Calculated properties

the aqueous conversion of [Fe(C2H7NO)(H2O)5]³⁺ (octahedral, sextet, ligand bound by 1 alcohol O, protonated at amine N) to [Fe(C2H8NO)(OH)(H2O)4]³⁺ (octahedral, sextet, ligand bound by 1 alcohol OH, protonated at amine N and coordinated alcohol O), balanced by liquid water; ligand, in any protonation state: ethanolamine; ωB97M-V/SMD//B3LYP-D4 with 12 explicit outer waters and a learned potential's vibrations (remark: not checked against measurements; unsure by about 10 kJ/mol); standard-state Gibbs free energy change (25 °C) 6.0 kJ/mol
aqueous conversion of [Co(CH2N5)(H2O)5]²⁺ (octahedral, quintet, ligand bound by 1 ring N) to [Co(CH3N5)(OH)(H2O)4]²⁺ (octahedral, singlet, ligand bound by 1 ring N, protonated at ring N), balanced by liquid water; ligand, in any protonation state: 5-aminotetrazolate; LC-ωPBE-D3(BJ)/SMD//B3LYP-D4 with no outer waters (remark: not checked against measurements; a ligand is largely a radical, so the oxidation state is only formal); standard-state Gibbs free energy change (25 °C) 23.8 kJ/mol
aqueous conversion of [Hf(HO2)(OH)(H2O)5]²⁺ (distorted dodecahedral, singlet, ligand bound by 1 O and 1 OH, protonated at coordinated O) to [Hf(HO2)(OH)(H2O)4]²⁺ (pentagonal bipyramidal, singlet, ligand bound by 1 O and 1 OH, protonated at coordinated O), balanced by liquid water; ligand, in any protonation state: peroxide; ωB97M-V/SMD//B3LYP-D4 with no outer waters (remark: not checked against measurements); standard-state Gibbs free energy change (25 °C) 3.4 kJ/mol
aqueous conversion of [Ta(C4H2O4)(OH)3(H2O)] (octahedral, singlet, ligand bound by 2 carboxyl O) to [Ta(C4H3O4)(OH)4(H2O)] (octahedral, singlet, ligand bound by 1 carboxyl O, protonated at carboxyl O), balanced by liquid water; ligand, in any protonation state: maleate; PBE0-D3(BJ)/SMD//B3LYP-D4 with no outer waters (remark: not checked against measurements); standard-state Gibbs free energy change (25 °C) -1.0 kJ/mol
the aqueous conversion of [Pb(NH2OH)(H2O)5]²⁺ (distorted pentagonal pyramidal, singlet, ligand bound by 1 O on N, protonated at amine N) to [Pb(NH2OH)(H2O)3]²⁺ (seesaw, singlet, ligand bound by 1 O on N, protonated at amine N), balanced by liquid water; ligand, in any protonation state: hydroxylamine; LC-ωPBE-D3(BJ)/SMD//B3LYP-D4 with no outer waters (remark: not checked against measurements); standard-state Gibbs free energy change (25 °C) -18.0 kJ/mol
aqueous conversion of [CoCl3(OH)(H2O)2]⁻ (octahedral, singlet) to [CoCl3(OH)(H2O)]⁻ (trigonal bipyramidal, quintet), atom balance closed with H2O(liq); ωB97M-V/SMD//B3LYP-D4 with 12 explicit outer waters and a learned potential's vibrations (remark: not checked against measurements; unsure by about 10 kJ/mol); standard-state Gibbs free energy change (25 °C) 14.0 kJ/mol
the aqueous conversion of [Cu(NH3)3(H2O)2]²⁺ (square pyramidal, doublet) to [Cu(NH3)3(H2O)]²⁺ (square planar, doublet), balanced by liquid water; ωB97M-V/SMD//B3LYP-D4 with no outer waters (remark: not checked against measurements); standard-state Gibbs free energy change (25 °C) 7.9 kJ/mol
aqueous conversion of [Ga(H2NSO3)(H2O)5]²⁺ (octahedral, singlet, ligand bound by 1 sulfuryl O) to [Ga(H2NSO3)(H2O)5]²⁺ (octahedral, singlet, ligand bound by 1 amide N), ligand, in any protonation state: sulfamate; r2SCAN-D4/SMD//B3LYP-D4 with no outer waters (remark: not checked against measurements); standard-state Gibbs free energy change (25 °C) 4.6 kJ/mol
aqueous conversion of [MoF4(H2O)2] (octahedral, triplet) to [MoF4(H2O)2] (octahedral, singlet); LC-ωPBE-D3(BJ)/SMD//B3LYP-D4 with no outer waters (remark: not checked against measurements; a structure keeps a stray imaginary mode); standard-state Gibbs free energy change (25 °C) 85.1 kJ/mol
aqueous conversion of [As(C6H4O2)(OH)4]⁻ (octahedral, singlet, ligand bound by 2 phenolic O) to [AsO2(C6H4O2)]⁻ (tetrahedral, singlet, ligand bound by 2 phenolic O), balanced by liquid water; ligand, in any protonation state: catecholate; PBE0-D3(BJ)/SMD//B3LYP-D4 with no outer waters (remark: not checked against measurements); standard-state Gibbs free energy change (25 °C) 8.9 kJ/mol
aqueous conversion of [Cd(C3H4N2)(H2O)5]²⁺ (octahedral, singlet, ligand bound by 1 ring N, protonated at ring N) to [Cd(C3H4N2)(H2O)4]²⁺ (trigonal bipyramidal, singlet, ligand bound by 1 ring N, protonated at ring N), balanced by liquid water; ligand, in any protonation state: pyrazole; PBE0-D3(BJ)/SMD//B3LYP-D4 with no outer waters (remark: not checked against measurements); standard-state Gibbs free energy change (25 °C) 5.1 kJ/mol
the aqueous conversion of [La(C2H4NO2)(H2O)8]²⁺ (tricapped trigonal prismatic, singlet, ligand bound by 1 carboxyl O) to [La(C2H4NO2)(H2O)6]²⁺ (dodecahedral, singlet, ligand bound by 1 amine N and 1 carboxyl O), balanced by liquid water; ligand, in any protonation state: glycinate; r2SCAN-D4/SMD//B3LYP-D4 with no outer waters (remark: not checked against measurements); standard-state Gibbs free energy change (25 °C) 1.8 kJ/mol
aqueous conversion of [Ba(C2H4NO2)(H2O)8]⁺ (distorted tricapped trigonal prismatic, singlet, ligand bound by 1 carboxyl O) to [Ba(C2H4NO2)(H2O)6]⁺ (dodecahedral, singlet, ligand bound by 2 carboxyl O), balanced by liquid water; ligand, in any protonation state: glycinate; LC-ωPBE-D3(BJ)/SMD//B3LYP-D4 with no outer waters (remark: not checked against measurements); standard-state Gibbs free energy change (25 °C) -6.1 kJ/mol
aqueous conversion of [CeF(OH)(H2O)6]²⁺ (square antiprismatic, singlet) to [CeF(OH)(H2O)7]²⁺ (tricapped trigonal prismatic, singlet), atom balance closed with H2O(liq); PBE0-D3(BJ)/SMD//B3LYP-D4 with no outer waters (remark: not checked against measurements); standard-state Gibbs free energy change (25 °C) 20.9 kJ/mol
aqueous conversion of [Cu(C2H7O7P2)(H2O)4]⁺ (octahedral, doublet, ligand bound by 1 alcohol OH and 1 phosphoryl O, protonated at coordinated alcohol O and phosphoryl O ×3) to [Cu(C2H7O7P2)(H2O)4]⁺ (square pyramidal, doublet, ligand bound by 1 phosphoryl O, protonated at alcohol O and phosphoryl O ×3), ligand, in any protonation state: 1-hydroxyethane-1,1-diphosphonate; PBE0-D3(BJ)/SMD//B3LYP-D4 with no outer waters (remark: not checked against measurements); standard-state Gibbs free energy change (25 °C) 10.2 kJ/mol
the aqueous conversion of [La(NH2OH)(H2O)7]³⁺ (dodecahedral, singlet, ligand bound by 1 O on N, protonated at amine N) to [La(NH2OH)(H2O)7]³⁺ (square antiprismatic, singlet, ligand bound by 1 amine N, protonated at O on N), ligand, in any protonation state: hydroxylamine; PBE0-D3(BJ)/SMD//B3LYP-D4 with no outer waters (remark: not checked against measurements); standard-state Gibbs free energy change (25 °C) 12.3 kJ/mol